Relaxed structures from a DFT study of these cases:
- C on O's site with added H near the interface of amorphous Al2O3 on amorphous In3GaZn2O8
- C on O's site near the interface of amorphous Al2O3 on amorphous In3GaZn2O8

They can include metastable forms and reference structures, such as a clean host or a free molecule. Learned potentials proposed many of the starting structures, and made any amorphous part.

A periodic cell (Al52CGa10HIn30O157Zn20, charge +3), relaxed in r2SCAN:
271
Lattice="11 0 0 0 11 0 0 0 26.1985" pbc="T T T"
O 0.304 10.045 0.233
O 7.545 9.456 0.284
In 8.249 3.449 0.464
In 2.576 3.757 0.657
O 5.572 7.162 0.664
Zn 6.873 0.197 0.812
Zn 3.562 0.348 0.758
O 9.25 5.101 1.085
Ga 5.765 5.271 1.051
In 3.49 7.458 1.096
In 9.403 9.101 1.109
O 6 3.167 1.186
O 1.335 7.711 1.167
O 3.884 5.222 1.424
In 0.102 6.011 1.398
Zn 0.081 2.418 1.629
O 3.286 9.679 1.741
O 9.224 2.209 1.81
O 3.323 2.028 1.924
Zn 1.351 9.695 1.945
O 1.085 3.963 2.288
O 9.485 7.45 2.403
O 5.875 0.09 2.493
O 0.884 0.783 2.605
O 8.909 10.478 2.689
In 5.359 2.108 2.832
O 6.561 5.613 2.79
Zn 8.499 5.691 2.762
O 4.008 7.282 3.171
Zn 4.179 5.208 3.396
Ga 2.369 1.531 3.469
In 4.381 9.51 3.52
Ga 10.389 0.088 3.586
Zn 8.996 2.663 3.649
O 0.271 9.402 3.614
O 0.614 6.479 3.652
O 7.232 1.949 3.943
O 9.57 4.464 4.126
Ga 10.233 7.71 4.102
O 4.748 3.547 4.238
In 7.359 10.71 4.223
O 3.612 0.407 4.299
In 0.732 4.427 4.347
Zn 2.378 7.143 4.268
O 6.2 8.967 4.301
In 6.438 6.913 4.536
O 10.159 1.45 4.793
O 2.669 5.312 4.836
O 1.821 2.576 4.902
O 8.561 7.095 4.99
O 3.041 8.746 5.225
Zn 1.258 9.43 5.292
In 6.508 2.782 5.68
O 6.905 4.888 5.717
O 8.898 10.188 5.723
O 10.901 8.047 5.873
Zn 4.415 0.491 6.04
In 3.362 3.836 6.012
O 6.43 0.506 6.058
In 8.98 5 6.081
O 5.228 6.939 6.257
Zn 1.347 1.54 6.556
O 4.676 2.364 6.636
O 0.178 4.705 6.633
O 0.989 10.652 6.707
In 9.506 0.912 6.754
O 8.412 2.864 6.801
In 8.892 8.407 6.851
Zn 0.411 6.59 7.067
In 3.981 8.315 7.107
Zn 5.881 5.462 7.266
O 2.249 2.924 7.612
O 9.347 6.438 7.594
O 4.318 10.398 7.678
O 1.845 7.747 7.836
O 4.19 4.75 8.03
O 7.126 8.79 7.955
O -0.001 1.664 8.124
Ga 0.906 9.403 8.071
In 6.506 10.822 8.079
O 8.458 0.616 8.624
In 4.089 2.613 8.649
In 0.461 3.676 8.582
O 10.202 8.995 8.629
In 7.807 2.82 8.819
O 6.839 4.801 8.89
O 5.976 1.739 9.003
Zn 8.498 5.799 9.181
O 4.296 8.082 9.218
O 9.516 4.094 9.534
O 1.74 9.99 9.595
Zn 1.158 0.882 9.681
Zn 2.31 7.452 9.746
In 6.51 8.237 9.85
In 4.809 5.322 9.947
In 3.837 10.234 9.877
O 3.054 1.365 10.063
Ga 10.14 8.162 10.315
O 6.016 10.248 10.264
O 1.586 3.917 10.366
O 8.48 7.3 10.401
In 9.2 0.371 10.578
O 0.545 7.015 10.63
O 4.612 3.391 10.689
O 10.887 1.498 10.995
Zn 5.945 1.86 10.999
O 7.939 2.085 10.951
O 6 6.569 11.037
O 3.183 6.284 11.05
Ga 2.906 2.921 11.337
O 9.795 9.597 11.455
In 9.041 3.732 11.559
In 1.377 5.418 11.903
O 3.807 9.484 11.889
Zn 7.805 6.841 12.259
In 4.501 7.455 12.26
O 2.175 1.27 12.474
Zn 5.661 10.254 12.605
O 5.386 1.151 12.67
O 10.671 3.636 12.723
O 2.757 4.008 12.832
O 7.945 4.946 12.757
O 6.309 8.427 12.766
Ga 0.146 1.796 12.854
O 10.037 0.441 13.409
Ga 9.964 9.447 13.395
C 2.689 0.747 13.49
O 8.851 7.894 13.512
In 2.542 9.504 13.61
O 0.601 5.72 13.839
O 3.368 7.546 13.922
O 0.632 8.664 13.884
H 3.304 1.398 14.133
Ga 6.065 1.909 14.203
O 5.769 3.759 14.188
Zn 3.926 4.271 14.281
O 7.872 2.368 14.376
Al 7.585 4.218 14.361
O 0.716 2.456 14.549
Al 10.981 4.161 14.518
In 7.234 8.556 14.677
O 6.383 10.471 14.651
Al 0.672 7.141 14.856
O 9.314 9.837 15.186
In 9.168 0.956 15.329
O 9.339 4.41 15.294
O 7.235 5.677 15.418
O 3.08 9.367 15.674
O 4.032 5.692 15.773
Al 3.625 7.572 15.77
O 5.278 1.519 15.902
O 10.251 7.164 15.93
O 5.596 7.645 15.936
O 1.924 6.843 16.039
O 3.031 3.396 16.123
Al 8.845 6.085 16.154
Al 6.114 0 16.307
Al 1.198 2.495 16.316
O 0.703 4.295 16.294
Al 5.704 5.805 16.385
Al 2.35 5.12 16.506
Al 9.802 8.803 16.512
Al 1.968 10.291 16.585
O 2.02 0.995 16.732
O 10.36 2.031 16.744
O 8.124 8.082 16.738
O 7.765 0.341 16.855
Al 4.522 2.792 16.915
O 0.372 9.602 17.007
O 5.656 4.136 17.212
Al 9.572 3.552 17.26
O 5.484 9.76 17.391
Al 6.494 8.163 17.519
O 8.812 5.168 17.681
O 7.93 2.862 17.811
O 3.772 7.691 17.822
O 6.485 6.333 18.021
Al 7.142 4.439 18.169
O 2.372 5.24 18.287
O 2.638 10.207 18.271
Al 7.828 1.207 18.38
O 4.157 1.973 18.421
Al 4.119 9.299 18.399
O 1.401 2.594 18.612
Al 2.51 1.132 18.715
Al 0.801 9.576 18.784
Al 2.631 6.873 18.9
O 10.207 3.507 19.04
O 6.394 0.575 19.19
Al 1.104 4.325 19.209
O 1.284 7.954 19.193
O 6.752 8.507 19.266
O 10.094 9.088 19.262
O 9.279 0.877 19.35
Al 10.84 1.844 19.405
O 0.793 0.234 19.477
O 0.033 5.727 19.478
Al 7.149 6.778 19.739
O 7.425 4.716 19.91
Al 9.378 5.017 19.878
Al 10.603 7.409 19.934
Al 5.015 1.539 19.986
O 8.876 6.793 20.001
O 4.476 9.333 20.167
Al 6.315 9.972 20.331
Al 9.398 10.354 20.267
O 3.279 0.901 20.411
O 3.395 6.708 20.486
O 1.866 4.247 20.887
O 5.882 6.381 20.923
O 5.85 2.82 20.983
O 7.909 10.206 21.089
O 0.423 1.931 21.158
Al 4.764 7.744 21.302
Al 0.918 0.221 21.444
O 5.489 0.355 21.401
Al 6.083 4.621 21.36
O 2.016 9.815 21.506
Al 3.734 10.488 21.492
O 9.778 4.621 21.584
O 0.056 7.451 21.645
Al 2.914 5.482 21.652
O 10.378 10.418 21.701
O 6.104 8.782 21.979
Al 1.329 3.061 22.097
O 4.324 4.574 22.243
Al 6.46 1.659 22.323
Al 1.63 8.147 22.389
Al 0.025 5.744 22.504
O 3.549 8.214 22.576
O 8.126 2.269 22.691
Al 7.493 9.557 22.684
O 1.801 6.277 22.758
O 7.135 4.83 22.854
O 2.726 2.412 23.024
Al 8.777 4.076 22.964
O 0.562 4.018 23.311
O 3.912 10.877 23.309
O 0.967 0.455 23.373
Al 10.397 9.995 23.405
Al 4.107 3.39 23.543
O 8.935 8.889 23.473
O 6.965 0.069 23.572
O 5.545 2.364 23.711
O 9.749 5.859 23.758
Al 2.593 0.849 23.878
O 0.704 8.825 23.863
O 4.957 6.412 24.136
Al 4.096 7.886 24.213
Al 8.517 1.509 24.273
Al 6.512 5.739 24.26
Al 9.204 7.362 24.424
Al 5.353 10.783 24.357
O 9.797 0.303 24.559
O 9.292 3.332 24.611
O 5.341 9.077 24.829
O 7.511 7.101 24.857
Al 0.026 3.817 24.962
O 3.986 3.369 25.328
O 2.77 8.033 25.348
Al 0.466 0.583 25.375
O 2.28 0.576 25.549
Al 5.667 2.57 25.615
O 6.576 4.582 25.607
Al 0.977 8.39 25.625
O 7.437 1.749 25.685
O 10.233 7.731 25.809
Al 6.517 8.201 25.839
O 5.151 0.74 25.851
O 0.398 2.301 25.87
O 0.991 4.918 25.961

A periodic cell (Al52CGa10HIn30O157Zn20, charge +3), relaxed in r2SCAN:
271
Lattice="11 0 0 0 11 0 0 0 26.1985" pbc="T T T"
O 7.552 9.463 0.248
O 0.33 10.054 0.209
In 8.238 3.494 0.45
O 5.537 7.139 0.606
In 2.571 3.744 0.665
Zn 6.965 0.227 0.848
Zn 3.593 0.349 0.793
O 9.24 5.171 0.981
Ga 5.737 5.258 1.058
In 3.471 7.448 1.089
O 1.326 7.719 1.139
In 9.41 9.107 1.087
O 6.002 3.168 1.183
O 3.865 5.21 1.43
In 0.11 6.005 1.407
Zn 0.069 2.407 1.624
O 9.204 2.219 1.745
O 3.278 9.667 1.724
O 3.297 2.037 1.93
Zn 1.346 9.715 1.952
O 1.047 3.974 2.266
O 9.465 7.476 2.382
O 5.87 0.094 2.457
O 0.874 0.795 2.596
O 8.865 10.518 2.603
Zn 8.478 5.722 2.691
In 5.327 2.104 2.827
O 6.546 5.632 2.757
O 3.989 7.268 3.147
Zn 4.154 5.198 3.424
Ga 10.334 0.11 3.543
Ga 2.351 1.539 3.497
In 4.341 9.48 3.528
Zn 8.904 2.714 3.57
O 0.592 6.501 3.595
O 0.237 9.436 3.599
O 7.179 1.968 3.943
O 9.467 4.508 3.999
Ga 10.217 7.727 4.088
O 4.718 3.533 4.244
Zn 2.341 7.135 4.239
In 7.303 10.72 4.188
O 3.628 0.412 4.259
In 0.665 4.436 4.319
O 6.174 8.959 4.284
In 6.437 6.904 4.546
O 10.072 1.506 4.687
O 2.655 5.307 4.813
O 1.786 2.571 4.926
O 8.558 7.133 4.988
O 2.989 8.734 5.164
Zn 1.219 9.489 5.298
In 6.366 2.853 5.649
O 8.877 10.203 5.63
O 6.876 4.958 5.69
O 10.891 8.087 5.856
Zn 4.352 0.491 6.04
O 6.413 0.568 6.048
In 8.972 5.026 6.021
In 3.2 3.88 6.118
O 5.174 6.898 6.232
O 0.103 4.788 6.342
In 9.234 1.036 6.584
Zn 1.225 1.599 6.591
O 4.528 2.366 6.638
O 8.228 2.953 6.799
In 8.919 8.425 6.826
O 1.298 10.657 6.778
Zn 0.42 6.554 7.007
In 3.913 8.253 7.048
Zn 5.867 5.462 7.284
O 9.362 6.438 7.606
O 4.376 10.278 7.58
O 10.736 1.698 7.824
O 2.088 3.001 7.753
O 1.829 7.741 7.797
O 7.168 8.792 7.928
In 6.462 10.808 8.04
O 4.195 4.729 8.078
Ga 0.931 9.448 8.089
O 8.35 0.64 8.541
O 10.2 9.074 8.62
In 3.987 2.591 8.678
In 7.738 2.838 8.85
O 6.822 4.851 8.944
O 5.92 1.766 9.025
In 0.371 3.196 9.043
Zn 8.584 5.733 9.191
O 4.37 8.011 9.183
O 9.468 4.016 9.71
Zn 2.256 7.533 9.734
O 1.767 9.671 9.74
O 3.183 1.053 9.761
In 6.545 8.139 9.783
In 3.918 10.113 9.766
In 4.81 5.291 10.007
Ga 10.135 8.157 10.264
O 6.064 10.157 10.259
In 9.177 0.304 10.396
Zn 1.455 0.492 10.411
O 8.488 7.272 10.394
O 1.519 3.888 10.621
O 0.508 6.997 10.6
O 10.811 1.54 10.776
O 4.439 3.35 10.779
Zn 5.866 1.883 11.001
O 7.899 1.984 10.974
O 3.191 6.352 11.012
O 5.999 6.56 11.143
O 9.831 9.609 11.398
Ga 2.823 2.924 11.629
In 9.086 3.483 11.732
In 1.444 5.573 11.902
O 3.735 9.591 11.913
O 2.067 1.312 12.133
Zn 7.84 6.753 12.236
In 4.454 7.567 12.24
Zn 5.646 10.322 12.365
O 5.412 1.168 12.697
Ga 0.369 1.622 12.79
O 8.08 4.881 12.84
O 6.228 8.553 12.791
O 2.688 4.156 13.026
O 10.634 3.319 13.092
Ga 9.977 9.443 13.327
O 10.105 0.408 13.355
O 8.8 7.92 13.467
In 2.537 9.809 13.641
O 0.384 5.863 13.693
O 3.279 7.59 13.866
O 0.651 8.751 13.892
O 5.824 3.667 14.241
Zn 4.066 4.279 14.241
Ga 6.131 1.771 14.267
O 7.922 2.356 14.426
Al 7.582 4.187 14.417
H 3.247 1.347 14.495
O 1.251 1.832 14.534
Al 10.854 4.388 14.49
In 7.205 8.658 14.613
C 2.271 0.909 14.732
O 6.528 10.643 14.734
Al 0.7 7.207 14.786
O 9.313 9.819 15.149
In 9.202 0.915 15.262
O 9.334 4.443 15.422
O 7.234 5.63 15.485
O 4.075 5.669 15.749
Al 3.645 7.543 15.66
O 3.184 9.29 15.707
O 10.287 7.162 15.912
O 5.625 7.64 15.924
O 5.378 1.535 16.05
O 0.844 4.229 15.973
O 1.942 6.796 15.955
O 2.198 0.831 16.202
Al 8.807 6.171 16.238
O 3.075 3.334 16.264
Al 6.231 0.033 16.42
Al 1.31 2.486 16.361
Al 2.414 5.092 16.42
Al 5.716 5.805 16.425
Al 9.819 8.799 16.46
Al 1.997 10.145 16.547
O 10.444 2.097 16.575
O 8.165 8.033 16.739
O 7.91 0.309 16.937
Al 4.566 2.766 17.03
O 0.376 9.613 17.026
Al 9.556 3.548 17.19
O 5.65 4.146 17.311
O 5.536 9.752 17.4
Al 6.521 8.161 17.509
O 7.976 2.866 17.821
O 8.854 5.178 17.751
O 3.768 7.695 17.819
O 6.518 6.343 18.033
Al 7.168 4.444 18.198
O 2.312 5.237 18.21
O 2.672 10.335 18.218
Al 7.885 1.218 18.423
O 1.452 2.434 18.404
Al 4.124 9.313 18.355
O 4.154 1.932 18.538
Al 0.785 9.595 18.809
Al 2.623 6.867 18.864
Al 2.573 1.092 18.986
O 10.347 3.506 18.956
O 6.432 0.586 19.188
Al 1.097 4.338 19.184
O 1.3 7.978 19.171
O 6.784 8.512 19.259
O 10.114 9.123 19.322
O 9.337 0.905 19.391
Al 10.892 1.825 19.403
O 0.85 0.23 19.522
O 0.058 5.752 19.49
Al 7.168 6.798 19.749
Al 9.394 5.043 19.842
O 7.462 4.706 19.927
Al 10.611 7.433 19.949
O 8.893 6.812 19.999
Al 5.076 1.515 20.065
O 4.472 9.341 20.133
Al 6.329 9.954 20.326
Al 9.417 10.381 20.326
O 3.406 6.689 20.442
O 3.301 0.899 20.589
O 1.908 4.205 20.82
O 5.893 6.365 20.9
O 5.91 2.797 21.013
O 0.493 1.952 21.123
O 7.918 10.206 21.101
Al 4.771 7.723 21.266
O 5.53 0.32 21.411
Al 6.112 4.608 21.363
Al 0.946 0.238 21.541
O 9.802 4.612 21.541
O 2.004 9.801 21.511
Al 2.938 5.462 21.605
Al 3.756 10.401 21.576
O 0.052 7.471 21.653
O 10.385 10.469 21.759
O 6.109 8.762 21.934
Al 1.37 3.073 22.103
O 4.349 4.564 22.196
Al 6.502 1.628 22.375
Al 1.629 8.16 22.386
Al 0.033 5.75 22.483
O 3.574 8.263 22.539
O 8.166 2.263 22.7
O 1.823 6.277 22.695
Al 7.464 9.551 22.69
O 7.156 4.835 22.847
O 2.77 2.472 23.034
Al 8.806 4.098 22.951
O 0.576 4.042 23.287
O 3.939 10.89 23.344
O 1.044 0.544 23.375
Al 10.345 9.954 23.436
O 8.905 8.863 23.462
O 6.947 0.056 23.567
Al 4.152 3.435 23.554
O 5.571 2.386 23.717
O 9.734 5.856 23.712
Al 2.663 0.923 23.912
O 0.713 8.855 23.85
O 4.949 6.398 24.039
Al 4.106 7.879 24.191
Al 8.6 1.572 24.299
Al 6.503 5.735 24.251
Al 9.185 7.338 24.425
Al 5.371 10.775 24.404
O 9.835 0.308 24.549
O 9.33 3.349 24.593
O 5.356 9.056 24.805
O 7.498 7.088 24.855
Al 0.061 3.827 24.957
O 3.996 3.374 25.329
O 2.769 8.014 25.308
Al 0.517 0.588 25.363
O 2.323 0.598 25.565
Al 5.681 2.572 25.622
O 6.552 4.575 25.587
Al 0.985 8.4 25.618
O 7.466 1.764 25.668
O 10.235 7.756 25.766
Al 6.519 8.199 25.847
O 5.172 0.752 25.866
O 0.425 2.309 25.852
O 1.015 4.935 25.942

A periodic cell (Al52CGa10HIn30O157Zn20, charge +4, net moment 1 μB), relaxed in r2SCAN:
271
Lattice="11 0 0 0 11 0 0 0 26.1985" pbc="T T T"
O 7.538 9.482 0.269
O 0.255 10.042 0.309
In 8.211 3.477 0.485
O 5.564 7.19 0.62
Zn 3.508 0.389 0.742
In 2.582 3.808 0.656
Zn 6.859 0.212 0.813
Ga 5.768 5.314 1.038
O 9.272 5.107 1.077
In 3.494 7.492 1.091
In 9.374 9.091 1.122
O 5.997 3.181 1.169
O 1.337 7.725 1.162
O 3.894 5.26 1.425
In 0.112 6.033 1.409
Zn 0.052 2.554 1.696
O 3.271 9.716 1.728
O 9.208 2.238 1.82
O 3.304 2.071 1.907
Zn 1.349 9.655 1.982
O 1.095 4.072 2.298
O 9.502 7.461 2.423
O 5.864 0.125 2.489
O 0.869 0.86 2.579
O 8.898 10.5 2.679
In 5.349 2.139 2.83
O 6.573 5.654 2.766
Zn 8.513 5.707 2.75
O 4.018 7.333 3.164
Zn 4.196 5.254 3.398
Ga 10.383 0.147 3.541
Ga 2.355 1.575 3.463
In 4.392 9.56 3.503
O 0.268 9.461 3.63
Zn 8.981 2.722 3.66
O 0.637 6.554 3.695
O 7.226 1.985 3.941
O 9.579 4.518 4.121
Ga 10.244 7.765 4.13
O 4.756 3.582 4.236
In 7.364 10.748 4.222
O 3.599 0.453 4.284
Zn 2.408 7.203 4.293
O 6.214 9.004 4.268
In 0.749 4.503 4.369
In 6.464 6.963 4.519
O 10.16 1.499 4.764
O 2.705 5.368 4.847
O 1.832 2.634 4.906
O 8.583 7.157 5.024
O 3.064 8.811 5.237
Zn 1.28 9.507 5.296
In 6.511 2.83 5.677
O 6.915 4.943 5.68
O 8.885 10.236 5.737
O 10.919 8.134 5.909
Zn 4.399 0.536 6.026
O 6.406 0.538 6.043
In 3.382 3.882 6.016
In 8.986 5.072 6.076
O 5.286 7.026 6.27
Zn 1.358 1.612 6.554
O 4.681 2.399 6.646
O 0.205 4.776 6.604
In 9.513 0.98 6.716
O 0.998 10.726 6.718
O 8.414 2.933 6.806
In 8.911 8.465 6.878
Zn 0.447 6.659 7.056
In 4.016 8.369 7.118
Zn 5.916 5.52 7.236
O 9.396 6.487 7.619
O 2.27 2.98 7.656
O 4.318 10.457 7.7
O 1.886 7.813 7.854
O 4.239 4.796 8.03
O 7.181 8.862 8.041
O 10.989 1.764 8.109
Ga 0.938 9.466 8.075
In 6.494 10.874 8.059
In 0.468 3.785 8.546
O 8.442 0.677 8.565
In 4.117 2.663 8.66
O 10.235 9.089 8.684
In 7.832 2.869 8.839
O 6.899 4.865 8.867
O 5.982 1.789 9.044
Zn 8.576 5.819 9.21
O 4.356 8.127 9.27
Zn 1.138 0.99 9.591
O 9.565 4.114 9.607
O 1.76 10.125 9.583
Zn 2.439 7.474 9.727
In 4.973 5.386 9.907
In 3.843 10.298 9.877
In 6.624 8.319 9.952
O 2.982 1.494 10.194
Ga 10.232 8.217 10.342
O 6.008 10.32 10.315
O 1.473 4.024 10.447
O 8.602 7.31 10.441
In 9.123 0.291 10.477
O 4.643 3.494 10.705
O 0.718 7.201 10.725
O 10.812 1.484 10.973
Zn 5.976 1.959 11.048
O 7.978 2.066 10.97
O 3.311 6.267 11.053
O 6.155 6.574 11.108
Ga 2.912 3.078 11.26
O 9.799 9.62 11.509
In 9.301 3.543 11.61
In 1.492 5.575 11.921
O 3.758 9.512 11.895
Zn 7.967 6.665 12.23
In 4.608 7.492 12.223
Zn 5.642 10.369 12.537
O 5.35 1.229 12.697
O 6.306 8.594 12.714
Ga 0.168 1.457 12.765
O 8.185 4.809 12.797
O 2.669 3.907 12.896
O 2.033 0.678 13.01
O 10.678 3.205 13.147
In 2.439 9.301 13.422
Ga 9.876 9.376 13.43
O 8.793 7.813 13.543
O 10.066 0.312 13.57
O 0.386 5.781 13.713
O 3.376 7.424 13.833
O 0.56 8.634 13.898
C 2.287 1.28 14.121
O 5.805 3.739 14.154
Zn 4.005 4.287 14.179
Ga 6.072 1.869 14.25
Al 7.601 4.181 14.378
O 7.862 2.333 14.485
Al 10.82 4.314 14.53
H 3.273 1.182 14.583
O 1.363 1.916 14.649
In 7.174 8.574 14.639
O 6.411 10.535 14.685
Al 0.574 7.119 14.861
O 9.211 9.733 15.245
In 9.093 0.866 15.384
O 9.285 4.422 15.414
O 7.193 5.651 15.409
O 3 9.403 15.467
O 4.03 5.646 15.708
Al 3.609 7.548 15.683
O 1.917 6.804 15.924
O 5.56 7.628 15.891
O 5.255 1.5 15.955
O 0.827 4.219 15.993
O 10.228 7.114 16.003
O 3.052 3.345 16.252
Al 8.73 6.145 16.25
Al 2.392 5.09 16.431
Al 5.678 5.771 16.377
Al 6.095 10.981 16.352
Al 1.31 2.506 16.54
O 10.402 2.107 16.566
Al 9.768 8.759 16.599
Al 1.972 10.23 16.579
O 8.094 7.969 16.768
O 7.748 0.271 16.931
O 2.05 0.926 16.858
Al 4.526 2.749 17.004
O 0.367 9.57 16.975
Al 9.454 3.506 17.225
O 5.623 4.116 17.23
O 5.435 9.709 17.369
Al 6.455 8.125 17.51
O 8.733 5.133 17.727
O 7.863 2.807 17.807
O 3.72 7.651 17.752
O 6.418 6.312 18.017
Al 7.085 4.4 18.202
O 2.284 5.231 18.213
O 2.628 10.086 18.262
Al 7.767 1.169 18.434
Al 4.117 9.22 18.425
O 4.127 1.935 18.501
O 1.37 2.606 18.517
Al 2.486 1.06 18.738
Al 0.798 9.535 18.764
Al 2.596 6.84 18.871
O 10.162 3.466 18.975
O 1.226 7.891 19.142
O 6.332 0.528 19.207
Al 1.069 4.319 19.21
O 10.052 9.062 19.176
O 9.262 0.847 19.322
O 6.715 8.485 19.251
O 0.792 0.231 19.391
Al 10.8 1.826 19.388
O 10.975 5.688 19.451
Al 7.106 6.762 19.742
O 7.383 4.675 19.925
Al 9.325 4.989 19.856
Al 10.562 7.374 19.907
O 8.833 6.773 19.978
Al 4.966 1.482 20.057
O 4.462 9.274 20.176
Al 9.365 10.312 20.233
Al 6.282 9.929 20.361
O 3.199 0.826 20.455
O 3.371 6.679 20.456
O 1.841 4.221 20.863
O 5.849 6.34 20.917
O 5.836 2.766 21.011
O 0.423 1.932 21.079
O 7.887 10.203 21.076
Al 0.946 0.2 21.347
Al 4.759 7.704 21.321
O 5.439 0.3 21.425
Al 6.053 4.579 21.38
O 1.961 9.715 21.39
Al 3.681 10.379 21.531
O 9.751 4.601 21.558
Al 2.893 5.455 21.633
O 0.018 7.426 21.611
O 10.386 10.401 21.617
O 6.126 8.74 21.965
Al 1.29 3.035 22.092
O 4.296 4.542 22.228
Al 6.461 1.609 22.361
Al 1.589 8.131 22.357
Al 10.997 5.736 22.482
O 3.538 8.259 22.551
O 8.123 2.266 22.71
O 1.784 6.273 22.723
Al 7.497 9.558 22.691
O 7.114 4.823 22.854
O 2.684 2.418 23.042
Al 8.762 4.093 22.965
O 0.973 0.424 23.183
O 0.523 4.012 23.297
O 3.844 10.862 23.323
Al 10.473 10.09 23.362
Al 4.083 3.37 23.546
O 8.977 8.964 23.465
O 6.918 0.059 23.551
O 5.52 2.342 23.718
O 9.72 5.884 23.724
O 0.71 8.84 23.846
Al 2.507 0.834 23.855
O 4.952 6.443 24.049
Al 6.506 5.775 24.242
Al 4.08 7.907 24.199
Al 8.571 1.583 24.306
Al 5.308 10.802 24.35
Al 9.213 7.413 24.39
O 9.866 0.375 24.57
O 9.287 3.362 24.62
O 7.505 7.16 24.798
O 5.318 9.097 24.814
Al 0.022 3.849 24.973
O 3.981 3.387 25.327
O 2.758 8.035 25.336
O 2.184 0.557 25.525
Al 0.393 0.615 25.595
Al 5.646 2.561 25.615
O 6.582 4.64 25.607
Al 0.966 8.393 25.615
O 7.432 1.759 25.678
O 10.229 7.742 25.797
Al 6.512 8.237 25.809
O 5.114 0.75 25.851
O 0.378 2.357 25.936
O 1.003 4.957 25.94
